Relaxed structures from a DFT study of these cases:
- a 2-atom Au cluster on bare CoSi2(111), ending in a Si-Co-Si trilayer
- a single Au adatom on bare CoSi2(111), ending in a Si-Co-Si trilayer
- a 3-atom Au cluster on bare CoSi2(111), ending in a Si-Co-Si trilayer
- a 4-atom Au cluster on bare CoSi2(111), ending in a Si-Co-Si trilayer
- a 5-atom Au cluster on bare CoSi2(111), ending in a Si-Co-Si trilayer
- a 6-atom Au cluster on bare CoSi2(111), ending in a Si-Co-Si trilayer

They can include metastable forms and reference structures, such as a clean host or a free molecule. Learned potentials proposed many of the starting structures, and made any amorphous part.

A slab (Au4Co27Si54), relaxed in r2SCAN+rVV10 with the first 27 atoms held:
85
Lattice="11.2586 0 0 -5.6293 9.7502 0 0 0 26.1" pbc="T T F"
Si 0 0 2
Si 3.753 0 2
Si 7.506 0 2
Si -1.876 3.25 2
Si 1.876 3.25 2
Si 5.629 3.25 2
Si -3.753 6.5 2
Si 0 6.5 2
Si 3.753 6.5 2
Co 0 2.167 2.766
Co 3.753 2.167 2.766
Co 7.506 2.167 2.766
Co -1.876 5.417 2.766
Co 1.876 5.417 2.766
Co 5.629 5.417 2.766
Co -3.753 8.667 2.766
Co 0 8.667 2.766
Co 3.753 8.667 2.766
Si 1.876 1.083 3.532
Si 5.629 1.083 3.532
Si 9.382 1.083 3.532
Si 0 4.333 3.532
Si 3.753 4.333 3.532
Si 7.506 4.333 3.532
Si -1.876 7.584 3.532
Si 1.876 7.584 3.532
Si 5.629 7.584 3.532
Si -0.022 2.178 5.034
Si 3.774 2.177 5.034
Si 7.505 2.17 5.026
Si -1.879 5.41 5.033
Si 1.876 5.418 5.037
Si 5.632 5.41 5.033
Si -3.753 8.673 5.037
Si 0.008 8.669 5.03
Si 3.745 8.669 5.03
Co 1.876 1.113 5.82
Co -1.873 7.578 5.843
Co 5.625 7.578 5.843
Co 5.649 1.084 5.858
Co 9.362 1.084 5.858
Co -0.007 4.337 5.864
Co 3.76 4.336 5.864
Co 7.505 4.325 5.851
Co 1.876 7.587 5.863
Si -0.002 0.008 6.6
Si 3.754 0.007 6.6
Si 7.506 6.493 6.644
Si 5.631 3.246 6.682
Si 9.38 3.246 6.682
Si 1.876 3.272 6.666
Si 0.005 6.504 6.674
Si 3.748 6.504 6.673
Si 1.876 9.74 6.701
Si 1.876 1.109 8.076
Si 7.505 4.321 8.148
Si -1.863 7.576 8.128
Si 5.615 7.576 8.128
Si 5.655 1.066 8.155
Si 9.356 1.067 8.155
Si -0.003 4.352 8.159
Si 3.756 4.351 8.159
Si 1.876 7.587 8.157
Co 0.025 0.031 8.86
Co 3.725 0.029 8.86
Co 7.505 6.488 8.935
Co 5.63 3.239 8.987
Co 9.38 3.24 8.986
Co 1.877 3.272 8.983
Co -0.007 6.52 8.983
Co 3.76 6.52 8.982
Co 1.876 9.726 9.03
Si -0.025 2.2 9.613
Si 3.778 2.198 9.614
Si -1.883 5.417 9.62
Si 5.635 5.416 9.619
Si 1.876 5.461 9.614
Si -3.754 8.606 9.568
Si 7.505 2.161 9.651
Si -0.039 8.672 9.729
Si 3.792 8.671 9.729
Au 1.874 2.065 11.273
Au -1.916 9.429 11.328
Au 5.682 9.416 11.327
Au 1.881 0.262 13.235

A slab (Au4Co27Si54), relaxed in r2SCAN+rVV10 with the first 27 atoms held:
85
Lattice="11.2586 0 0 -5.6293 9.7502 0 0 0 26.1" pbc="T T F"
Si 0 0 2
Si 3.753 0 2
Si 7.506 0 2
Si -1.876 3.25 2
Si 1.876 3.25 2
Si 5.629 3.25 2
Si -3.753 6.5 2
Si 0 6.5 2
Si 3.753 6.5 2
Co 0 2.167 2.766
Co 3.753 2.167 2.766
Co 7.506 2.167 2.766
Co -1.876 5.417 2.766
Co 1.876 5.417 2.766
Co 5.629 5.417 2.766
Co -3.753 8.667 2.766
Co 0 8.667 2.766
Co 3.753 8.667 2.766
Si 1.876 1.083 3.532
Si 5.629 1.083 3.532
Si 9.382 1.083 3.532
Si 0 4.333 3.532
Si 3.753 4.333 3.532
Si 7.506 4.333 3.532
Si -1.876 7.584 3.532
Si 1.876 7.584 3.532
Si 5.629 7.584 3.532
Si 0.003 2.169 5.029
Si 3.732 2.178 5.032
Si 7.507 2.169 5.036
Si -1.867 5.411 5.036
Si 1.876 5.413 5.029
Si 5.626 5.418 5.034
Si -3.755 8.669 5.034
Si -0.001 8.666 5.037
Si 3.759 8.663 5.029
Co 5.61 1.095 5.834
Co 9.393 1.082 5.846
Co 1.882 7.575 5.845
Co 1.865 1.087 5.858
Co 0.013 4.326 5.855
Co 3.744 4.341 5.858
Co 7.512 4.335 5.851
Co -1.875 7.577 5.851
Co 5.63 7.583 5.857
Si 7.501 0.003 6.599
Si 5.625 3.264 6.648
Si -1.89 9.748 6.646
Si -1.869 3.248 6.658
Si 1.885 3.245 6.694
Si 0.005 6.495 6.657
Si 3.759 6.503 6.68
Si 7.504 6.501 6.67
Si 5.629 9.743 6.681
Si 5.607 1.096 8.097
Si 9.403 1.07 8.136
Si 7.513 4.346 8.142
Si -1.884 7.571 8.141
Si 1.898 7.572 8.135
Si 1.857 1.073 8.152
Si 0.02 4.321 8.153
Si 3.753 4.354 8.153
Si 5.631 7.583 8.15
Co 7.473 0.019 8.855
Co 5.62 3.271 8.945
Co -1.898 9.749 8.941
Co -1.864 3.246 8.953
Co 1.903 3.234 9.008
Co -3.745 6.496 8.979
Co 0.009 6.491 8.951
Co 3.754 6.519 8.994
Co 5.614 9.739 8.996
Si 0.001 2.165 9.64
Si 7.551 2.189 9.578
Si -1.865 5.41 9.618
Si 1.878 5.416 9.639
Si 5.634 5.448 9.639
Si -3.775 8.647 9.643
Si 0.004 8.616 9.577
Si 3.753 2.167 9.669
Si 3.724 8.682 9.729
Au 2.024 9.654 11.339
Au 4.436 0.1 11.36
Au 5.869 2.567 11.357
Au 6.092 0.793 13.371

A slab (Au4Co27Si54), relaxed in RPBE with the first 27 atoms held:
85
Lattice="11.2586 0 0 -5.6293 9.7502 0 0 0 26.1" pbc="T T F"
Si 0 0 2
Si 3.753 0 2
Si 7.506 0 2
Si -1.876 3.25 2
Si 1.876 3.25 2
Si 5.629 3.25 2
Si -3.753 6.5 2
Si 0 6.5 2
Si 3.753 6.5 2
Co 0 2.167 2.766
Co 3.753 2.167 2.766
Co 7.506 2.167 2.766
Co -1.876 5.417 2.766
Co 1.876 5.417 2.766
Co 5.629 5.417 2.766
Co -3.753 8.667 2.766
Co 0 8.667 2.766
Co 3.753 8.667 2.766
Si 1.876 1.083 3.532
Si 5.629 1.083 3.532
Si 9.382 1.083 3.532
Si 0 4.333 3.532
Si 3.753 4.333 3.532
Si 7.506 4.333 3.532
Si -1.876 7.584 3.532
Si 1.876 7.584 3.532
Si 5.629 7.584 3.532
Si 7.511 2.183 5.049
Si 5.634 5.401 5.047
Si -0.008 2.17 5.07
Si 3.758 2.179 5.064
Si -1.89 5.413 5.059
Si 1.882 5.421 5.065
Si -3.744 8.659 5.068
Si 0.001 8.66 5.061
Si 3.743 8.672 5.061
Co 1.883 1.087 5.938
Co 5.642 1.093 5.88
Co 9.366 1.094 5.943
Co -0.009 4.34 5.906
Co 3.765 4.339 5.947
Co -1.873 7.573 5.949
Co 5.629 7.565 5.88
Co 7.497 4.333 5.957
Co 1.875 7.588 5.956
Si 1.869 3.268 6.744
Si -1.864 9.746 6.735
Si 5.622 9.744 6.693
Si 7.507 0 6.783
Si -1.874 3.26 6.782
Si 5.626 3.253 6.794
Si -3.748 6.497 6.775
Si 0.003 6.493 6.782
Si 3.747 6.5 6.766
Si 5.641 1.091 8.136
Si 5.624 7.572 8.136
Si -0.009 4.345 8.23
Si 1.883 1.087 8.268
Si 9.367 1.092 8.277
Si 3.765 4.349 8.278
Si 7.489 4.333 8.293
Si -1.871 7.574 8.282
Si 1.879 7.587 8.288
Co 5.622 9.7 9.007
Co 3.831 0.027 9.081
Co -1.866 3.266 9.14
Co 1.857 3.268 9.081
Co -0.003 6.469 9.146
Co 7.454 0.045 9.178
Co 5.614 3.177 9.205
Co 3.795 6.521 9.151
Co 7.466 6.518 9.164
Si -0.002 2.211 9.8
Si -1.885 5.419 9.805
Si 1.888 5.418 9.777
Si 0.04 8.549 9.848
Si -3.684 8.694 9.772
Si 3.662 8.704 9.797
Si 3.655 2.247 9.865
Si 7.595 2.228 9.883
Si 5.626 5.309 9.85
Au 5.696 1.043 11.05
Au 5.592 7.537 11.036
Au 2.954 0.502 11.62
Au 0.167 0.583 11.665

A slab (Au4Co27Si54), relaxed in RPBE with the first 27 atoms held:
85
Lattice="11.2586 0 0 -5.6293 9.7502 0 0 0 26.1" pbc="T T F"
Si 0 0 2
Si 3.753 0 2
Si 7.506 0 2
Si -1.876 3.25 2
Si 1.876 3.25 2
Si 5.629 3.25 2
Si -3.753 6.5 2
Si 0 6.5 2
Si 3.753 6.5 2
Co 0 2.167 2.766
Co 3.753 2.167 2.766
Co 7.506 2.167 2.766
Co -1.876 5.417 2.766
Co 1.876 5.417 2.766
Co 5.629 5.417 2.766
Co -3.753 8.667 2.766
Co 0 8.667 2.766
Co 3.753 8.667 2.766
Si 1.876 1.083 3.532
Si 5.629 1.083 3.532
Si 9.382 1.083 3.532
Si 0 4.333 3.532
Si 3.753 4.333 3.532
Si 7.506 4.333 3.532
Si -1.876 7.584 3.532
Si 1.876 7.584 3.532
Si 5.629 7.584 3.532
Si -0.016 2.172 5.063
Si 3.769 2.172 5.063
Si 7.506 2.166 5.055
Si -1.879 5.412 5.062
Si 1.876 5.414 5.067
Si 5.632 5.412 5.062
Si -3.753 8.677 5.067
Si 0.003 8.666 5.061
Si 3.75 8.666 5.061
Co 1.876 1.111 5.907
Co 5.644 1.08 5.933
Co 9.367 1.08 5.933
Co -0.006 4.334 5.938
Co 3.759 4.334 5.938
Co 7.506 4.322 5.921
Co -1.876 7.579 5.919
Co 1.876 7.584 5.927
Co 5.629 7.579 5.919
Si 0.001 0.005 6.738
Si 3.752 0.005 6.739
Si 5.63 3.243 6.797
Si 9.381 3.243 6.797
Si 1.877 3.273 6.788
Si 0.003 6.505 6.786
Si 3.75 6.504 6.786
Si 7.506 6.49 6.77
Si 1.876 9.737 6.808
Si 1.876 1.113 8.211
Si -1.869 7.579 8.249
Si 5.622 7.579 8.249
Si 5.653 1.062 8.273
Si 9.358 1.063 8.273
Si 7.506 4.318 8.26
Si -0.005 4.352 8.278
Si 3.758 4.352 8.277
Si 1.877 7.582 8.263
Co 0.027 0.029 9.058
Co 3.724 0.029 9.059
Co -0.01 6.524 9.147
Co 3.763 6.523 9.146
Co 7.506 6.48 9.111
Co 5.633 3.237 9.152
Co 9.378 3.237 9.152
Co 1.877 3.276 9.161
Co 1.877 9.718 9.191
Si -0.028 2.202 9.822
Si 3.782 2.201 9.823
Si -1.881 5.411 9.827
Si 5.634 5.41 9.827
Si 1.876 5.473 9.817
Si -3.753 8.596 9.792
Si 7.506 2.155 9.851
Si -0.027 8.667 9.934
Si 3.78 8.667 9.933
Au 1.876 2.182 11.553
Au -1.899 9.473 11.589
Au 5.655 9.473 11.589
Au 1.878 0.35 13.577

A slab (Au5Co27Si54), relaxed in r2SCAN+rVV10 with the first 27 atoms held:
86
Lattice="11.2586 0 0 -5.6293 9.7502 0 0 0 26.1" pbc="T T F"
Si 0 0 2
Si 3.753 0 2
Si 7.506 0 2
Si -1.876 3.25 2
Si 1.876 3.25 2
Si 5.629 3.25 2
Si -3.753 6.5 2
Si 0 6.5 2
Si 3.753 6.5 2
Co 0 2.167 2.766
Co 3.753 2.167 2.766
Co 7.506 2.167 2.766
Co -1.876 5.417 2.766
Co 1.876 5.417 2.766
Co 5.629 5.417 2.766
Co -3.753 8.667 2.766
Co 0 8.667 2.766
Co 3.753 8.667 2.766
Si 1.876 1.083 3.532
Si 5.629 1.083 3.532
Si 9.382 1.083 3.532
Si 0 4.333 3.532
Si 3.753 4.333 3.532
Si 7.506 4.333 3.532
Si -1.876 7.584 3.532
Si 1.876 7.584 3.532
Si 5.629 7.584 3.532
Si 7.51 2.15 5.042
Si -0.015 2.161 5.036
Si 3.756 2.171 5.041
Si 1.88 5.41 5.036
Si 5.613 5.419 5.042
Si -3.769 8.67 5.044
Si 0.017 8.682 5.042
Si 3.75 8.681 5.025
Si -1.87 5.408 5.05
Co 1.861 1.088 5.812
Co 7.498 4.319 5.823
Co -1.87 7.599 5.842
Co 1.892 7.592 5.812
Co 5.632 1.092 5.875
Co 9.377 1.076 5.876
Co 0 4.322 5.862
Co 3.746 4.334 5.879
Co 5.599 7.599 5.859
Si 7.49 6.499 6.53
Si 3.744 0.022 6.617
Si 9.369 3.251 6.632
Si 0.006 6.501 6.579
Si 7.497 0.006 6.663
Si 11.244 0.004 6.665
Si 1.873 3.251 6.657
Si 5.621 3.26 6.652
Si 3.746 6.495 6.656
Si 1.857 1.088 8.031
Si 1.891 7.581 8.028
Si 7.487 4.318 8.102
Si -1.854 7.604 8.122
Si 5.569 7.586 8.149
Si 5.628 1.098 8.17
Si 9.368 1.067 8.171
Si 0.015 4.318 8.152
Si 3.745 4.34 8.177
Co -3.758 6.511 8.771
Co 3.71 0.047 8.933
Co 9.356 3.258 8.949
Co 0.033 6.521 8.866
Co 0.015 0.024 9.017
Co 1.86 3.198 9
Co 5.646 3.279 8.986
Co 3.723 6.513 9.005
Co 1.859 9.712 9.005
Si -1.899 5.393 9.516
Si -3.799 8.619 9.523
Si 7.497 2.169 9.58
Si 3.813 2.254 9.637
Si 1.878 5.329 9.61
Si 5.656 5.444 9.631
Si -0.074 8.724 9.619
Si -0.098 2.215 9.658
Si 3.801 8.708 9.672
Au 1.856 1.192 10.782
Au 1.853 7.552 10.761
Au -3.571 6.259 11.279
Au -0.707 6.481 11.417
Au -2.164 8.78 11.405

A slab (Au5Co27Si54), relaxed in r2SCAN+rVV10 with the first 27 atoms held:
86
Lattice="11.2586 0 0 -5.6293 9.7502 0 0 0 26.1" pbc="T T F"
Si 0 0 2
Si 3.753 0 2
Si 7.506 0 2
Si -1.876 3.25 2
Si 1.876 3.25 2
Si 5.629 3.25 2
Si -3.753 6.5 2
Si 0 6.5 2
Si 3.753 6.5 2
Co 0 2.167 2.766
Co 3.753 2.167 2.766
Co 7.506 2.167 2.766
Co -1.876 5.417 2.766
Co 1.876 5.417 2.766
Co 5.629 5.417 2.766
Co -3.753 8.667 2.766
Co 0 8.667 2.766
Co 3.753 8.667 2.766
Si 1.876 1.083 3.532
Si 5.629 1.083 3.532
Si 9.382 1.083 3.532
Si 0 4.333 3.532
Si 3.753 4.333 3.532
Si 7.506 4.333 3.532
Si -1.876 7.584 3.532
Si 1.876 7.584 3.532
Si 5.629 7.584 3.532
Si 7.503 2.145 5.035
Si -0.003 2.169 5.046
Si 3.762 2.156 5.045
Si -1.86 5.416 5.035
Si 1.864 5.422 5.031
Si 5.618 5.408 5.049
Si -3.74 8.673 5.043
Si 0.004 8.673 5.02
Si 3.734 8.684 5.036
Co 1.883 1.082 5.845
Co 7.51 4.314 5.82
Co -1.851 7.592 5.848
Co 1.859 7.598 5.817
Co 5.608 7.601 5.838
Co 5.635 1.062 5.866
Co 9.37 1.087 5.879
Co 0.001 4.339 5.874
Co 3.729 4.333 5.852
Si -3.753 6.5 6.493
Si -0.002 0.027 6.623
Si 5.615 3.242 6.578
Si -1.873 3.253 6.635
Si 3.73 6.506 6.599
Si 3.749 0.001 6.656
Si 7.506 0.011 6.676
Si 1.859 3.24 6.651
Si -0.003 6.496 6.655
Si 1.846 7.6 8.023
Si 1.889 1.078 8.121
Si 3.702 4.332 8.13
Si 7.533 4.308 8.084
Si -1.823 7.575 8.134
Si 5.586 7.629 8.108
Si 5.651 1.051 8.16
Si 9.375 1.096 8.173
Si -0.002 4.35 8.164
Co 7.481 6.517 8.72
Co 5.6 3.234 8.849
Co 0.026 0.038 8.938
Co 3.686 6.533 8.916
Co 1.875 3.214 8.985
Co 9.364 3.271 8.964
Co 0.039 6.515 9.01
Co -1.88 9.742 8.987
Co 1.889 9.722 9.041
Si 5.621 5.417 9.36
Si 3.738 2.145 9.547
Si -0.019 2.21 9.558
Si 7.484 2.185 9.626
Si -1.92 5.463 9.603
Si -3.711 8.646 9.566
Si 1.844 5.29 9.677
Si -0.068 8.701 9.697
Si 3.82 8.741 9.656
Au 1.92 7.531 10.744
Au 6.335 3.855 11.236
Au 7.517 6.417 11.27
Au 5.764 8.698 11.311
Au 4.559 6.177 11.427

A slab (Au5Co27Si54), relaxed in r2SCAN+rVV10 with the first 27 atoms held:
86
Lattice="11.2586 0 0 -5.6293 9.7502 0 0 0 26.1" pbc="T T F"
Si 0 0 2
Si 3.753 0 2
Si 7.506 0 2
Si -1.876 3.25 2
Si 1.876 3.25 2
Si 5.629 3.25 2
Si -3.753 6.5 2
Si 0 6.5 2
Si 3.753 6.5 2
Co 0 2.167 2.766
Co 3.753 2.167 2.766
Co 7.506 2.167 2.766
Co -1.876 5.417 2.766
Co 1.876 5.417 2.766
Co 5.629 5.417 2.766
Co -3.753 8.667 2.766
Co 0 8.667 2.766
Co 3.753 8.667 2.766
Si 1.876 1.083 3.532
Si 5.629 1.083 3.532
Si 9.382 1.083 3.532
Si 0 4.333 3.532
Si 3.753 4.333 3.532
Si 7.506 4.333 3.532
Si -1.876 7.584 3.532
Si 1.876 7.584 3.532
Si 5.629 7.584 3.532
Si 0 2.163 5.047
Si 3.765 2.177 5.035
Si 7.495 2.169 5.045
Si -1.893 5.43 5.042
Si 1.878 5.426 5.039
Si 5.632 5.418 5.036
Si -3.752 8.649 5.035
Si -0.007 8.671 5.046
Si 3.756 8.653 5.04
Co 1.897 1.069 5.809
Co 9.372 1.074 5.835
Co -0.016 4.348 5.831
Co 3.761 4.349 5.84
Co 5.616 1.091 5.865
Co 7.49 4.341 5.851
Co -1.888 7.591 5.871
Co 1.875 7.586 5.854
Co 5.635 7.568 5.854
Si 1.872 3.253 6.544
Si 7.487 0.002 6.631
Si 9.362 3.252 6.605
Si -0.008 6.515 6.632
Si 3.747 6.51 6.642
Si -5.625 9.744 6.571
Si 5.617 3.256 6.658
Si 7.505 6.498 6.677
Si -1.872 9.748 6.659
Si 1.904 1.073 8.055
Si 9.347 1.059 8.105
Si 7.482 4.342 8.143
Si -0.022 4.382 8.104
Si 3.747 4.367 8.125
Si 1.868 7.592 8.148
Si 5.633 7.565 8.147
Si 5.603 1.084 8.158
Si -1.878 7.6 8.168
Co 1.856 3.23 8.794
Co -5.59 9.746 8.842
Co 7.498 0.008 8.946
Co 9.335 3.247 8.898
Co -0.011 6.504 8.943
Co 3.73 0.028 9.015
Co 5.6 3.261 8.979
Co -3.733 6.478 9.009
Co 3.747 6.529 8.956
Si -0.032 2.167 9.36
Si 3.747 2.228 9.646
Si 7.454 2.165 9.562
Si 1.879 5.437 9.626
Si 5.61 5.43 9.603
Si -3.753 8.606 9.617
Si 0.008 8.663 9.572
Si -1.852 5.394 9.679
Si 3.736 8.686 9.656
Au 2.392 0.716 11.213
Au 10.74 0.238 11.293
Au -1.017 3.362 11.289
Au 1.947 3.606 11.285
Au 0.694 1.938 13.03

A slab (Au5Co27Si54), relaxed in r2SCAN+rVV10 with the first 27 atoms held:
86
Lattice="11.2586 0 0 -5.6293 9.7502 0 0 0 26.1" pbc="T T F"
Si 0 0 2
Si 3.753 0 2
Si 7.506 0 2
Si -1.876 3.25 2
Si 1.876 3.25 2
Si 5.629 3.25 2
Si -3.753 6.5 2
Si 0 6.5 2
Si 3.753 6.5 2
Co 0 2.167 2.766
Co 3.753 2.167 2.766
Co 7.506 2.167 2.766
Co -1.876 5.417 2.766
Co 1.876 5.417 2.766
Co 5.629 5.417 2.766
Co -3.753 8.667 2.766
Co 0 8.667 2.766
Co 3.753 8.667 2.766
Si 1.876 1.083 3.532
Si 5.629 1.083 3.532
Si 9.382 1.083 3.532
Si 0 4.333 3.532
Si 3.753 4.333 3.532
Si 7.506 4.333 3.532
Si -1.876 7.584 3.532
Si 1.876 7.584 3.532
Si 5.629 7.584 3.532
Si 0.006 2.148 5.036
Si 3.758 2.154 5.03
Si 7.499 2.169 5.031
Si -1.901 5.424 5.035
Si 1.887 5.427 5.041
Si 5.638 5.43 5.024
Si -3.765 8.659 5.013
Si 0.006 8.677 5.028
Si 3.768 8.659 5.023
Co 9.385 1.072 5.82
Co -0.013 4.335 5.847
Co 3.771 4.337 5.833
Co -1.892 7.598 5.819
Co 1.879 1.053 5.866
Co 5.631 1.085 5.89
Co 7.492 4.338 5.881
Co 1.892 7.595 5.866
Co 5.638 7.585 5.88
Si 1.889 3.241 6.55
Si 9.364 3.243 6.625
Si -0.001 6.517 6.584
Si 3.761 0.007 6.676
Si 7.504 0.004 6.676
Si 5.625 3.248 6.683
Si -3.753 6.499 6.68
Si 3.761 6.495 6.661
Si 5.632 9.741 6.684
Si 9.384 1.074 8.039
Si -1.876 7.602 8.036
Si -0.024 4.345 8.125
Si 3.775 4.328 8.108
Si 1.902 1.038 8.153
Si 5.628 1.083 8.184
Si 7.489 4.333 8.173
Si 1.891 7.608 8.154
Si 5.646 7.582 8.173
Co 1.868 3.244 8.789
Co 9.361 3.206 8.931
Co -0.025 6.524 8.861
Co 7.558 0.015 9.011
Co 11.226 0.005 9.027
Co 5.597 3.261 9.012
Co -3.709 6.517 9.016
Co 3.763 6.476 8.974
Co -1.876 9.728 9.02
Si 0.054 2.158 9.526
Si 1.909 5.425 9.538
Si -1.882 5.344 9.621
Si 5.64 5.424 9.606
Si 0.07 8.72 9.613
Si 3.72 2.188 9.651
Si 7.403 2.188 9.657
Si 3.759 8.56 9.681
Si -3.815 8.703 9.685
Au 9.29 1.008 10.796
Au -1.844 7.603 10.779
Au 1.996 3.571 11.296
Au -0.899 3.47 11.412
Au 0.326 5.904 11.421

A slab (Au5Co27Si54), relaxed in r2SCAN+rVV10 with the first 27 atoms held:
86
Lattice="11.2586 0 0 -5.6293 9.7502 0 0 0 26.1" pbc="T T F"
Si 0 0 2
Si 3.753 0 2
Si 7.506 0 2
Si -1.876 3.25 2
Si 1.876 3.25 2
Si 5.629 3.25 2
Si -3.753 6.5 2
Si 0 6.5 2
Si 3.753 6.5 2
Co 0 2.167 2.766
Co 3.753 2.167 2.766
Co 7.506 2.167 2.766
Co -1.876 5.417 2.766
Co 1.876 5.417 2.766
Co 5.629 5.417 2.766
Co -3.753 8.667 2.766
Co 0 8.667 2.766
Co 3.753 8.667 2.766
Si 1.876 1.083 3.532
Si 5.629 1.083 3.532
Si 9.382 1.083 3.532
Si 0 4.333 3.532
Si 3.753 4.333 3.532
Si 7.506 4.333 3.532
Si -1.876 7.584 3.532
Si 1.876 7.584 3.532
Si 5.629 7.584 3.532
Si -0.002 2.17 5.037
Si 3.754 2.166 5.035
Si 7.51 2.159 5.031
Si -1.866 5.422 5.033
Si 1.859 5.424 5.023
Si 5.622 5.421 5.037
Si -3.745 8.661 5.038
Si -0.004 8.666 5.019
Si 3.752 8.672 5.025
Co 1.881 1.079 5.847
Co 7.515 4.336 5.839
Co 1.868 7.591 5.823
Co 5.633 1.069 5.858
Co 9.383 1.08 5.872
Co -0.002 4.339 5.876
Co 3.727 4.343 5.85
Co -1.86 7.582 5.87
Co 5.627 7.589 5.864
Si 5.626 3.252 6.592
Si -3.749 6.501 6.642
Si 0.004 0.006 6.683
Si 3.755 0.001 6.68
Si 7.511 0.01 6.68
Si 1.864 3.238 6.672
Si 9.382 3.246 6.669
Si 0.004 6.495 6.692
Si 3.748 6.51 6.652
Si 1.877 7.604 8.032
Si 1.878 1.066 8.131
Si 7.524 4.325 8.125
Si 3.728 4.353 8.117
Si 5.664 1.06 8.153
Si 9.371 1.076 8.169
Si -0.009 4.333 8.173
Si -1.847 7.58 8.17
Si 5.62 7.597 8.156
Co 5.602 3.265 8.841
Co -3.744 6.502 8.933
Co 0.03 0.007 9.002
Co 3.752 0.005 8.993
Co 1.853 3.21 8.989
Co 9.366 3.247 8.983
Co 0.056 6.516 9.038
Co 3.696 6.535 8.979
Co 1.883 9.717 9.027
Si -0.045 2.147 9.619
Si 3.77 2.129 9.577
Si -1.881 5.42 9.602
Si 5.676 5.432 9.554
Si -3.737 8.656 9.611
Si 7.474 2.19 9.683
Si 1.856 5.312 9.691
Si -0.082 8.722 9.725
Si 3.85 8.758 9.717
Au 1.892 7.599 10.76
Au 5.836 3.255 11.33
Au 2.713 3.491 11.375
Au 4.188 5.959 11.441
Au 4.337 4.13 13.416

A slab (Au5Co27Si54), relaxed in r2SCAN+rVV10 with the first 27 atoms held:
86
Lattice="11.2586 0 0 -5.6293 9.7502 0 0 0 26.1" pbc="T T F"
Si 0 0 2
Si 3.753 0 2
Si 7.506 0 2
Si -1.876 3.25 2
Si 1.876 3.25 2
Si 5.629 3.25 2
Si -3.753 6.5 2
Si 0 6.5 2
Si 3.753 6.5 2
Co 0 2.167 2.766
Co 3.753 2.167 2.766
Co 7.506 2.167 2.766
Co -1.876 5.417 2.766
Co 1.876 5.417 2.766
Co 5.629 5.417 2.766
Co -3.753 8.667 2.766
Co 0 8.667 2.766
Co 3.753 8.667 2.766
Si 1.876 1.083 3.532
Si 5.629 1.083 3.532
Si 9.382 1.083 3.532
Si 0 4.333 3.532
Si 3.753 4.333 3.532
Si 7.506 4.333 3.532
Si -1.876 7.584 3.532
Si 1.876 7.584 3.532
Si 5.629 7.584 3.532
Si 3.753 2.144 5.027
Si 0.004 2.169 5.036
Si 7.51 2.158 5.03
Si -1.859 5.424 5.032
Si 1.855 5.423 5.027
Si 5.626 5.417 5.038
Si -3.743 8.673 5.034
Si -0.006 8.662 5.02
Si 3.737 8.67 5.031
Co 5.634 1.063 5.848
Co 3.724 4.317 5.818
Co 7.524 4.335 5.841
Co 5.626 7.596 5.842
Co 1.883 1.085 5.873
Co 9.38 1.08 5.863
Co 0.005 4.335 5.88
Co -1.864 7.591 5.86
Co 1.851 7.585 5.858
Si 5.627 3.245 6.568
Si -3.745 6.512 6.63
Si 3.737 6.497 6.586
Si 0 0.01 6.665
Si 3.757 0.003 6.687
Si -1.868 3.241 6.667
Si 1.862 3.24 6.684
Si -0.01 6.493 6.707
Si 1.882 9.745 6.674
Si 5.653 1.062 8.133
Si 3.717 4.31 8.069
Si 7.55 4.322 8.115
Si 5.619 7.624 8.115
Si 1.878 1.095 8.167
Si 9.385 1.081 8.157
Si 0.003 4.319 8.177
Si -1.863 7.592 8.156
Si 1.844 7.589 8.152
Co 5.612 3.271 8.814
Co 3.72 6.472 8.845
Co -3.742 6.535 8.92
Co 3.765 0.011 9.003
Co 1.898 3.245 9.031
Co 9.378 3.25 8.978
Co -0.035 6.483 9.035
Co 1.893 9.736 8.983
Co 5.628 9.745 8.978
Si 5.628 5.439 9.378
Si -0.027 2.149 9.611
Si 1.826 5.44 9.644
Si -3.744 8.702 9.595
Si 0.01 8.666 9.642
Si 3.802 2.132 9.672
Si 7.508 2.141 9.664
Si -1.921 5.398 9.71
Si 3.76 8.665 9.692
Au 5.861 2.982 11.306
Au 3.12 4.015 11.26
Au 7.155 5.659 11.301
Au 4.158 6.795 11.306
Au 5.047 4.914 13.042
